compound	symmetry	system	theory	substitution energy E_sub [eV]
TaNi	P4/nmm, No. 129	substitutional Mo impurity at the Ta site, 1 in 16	HSE06 hybrid DFT	1.00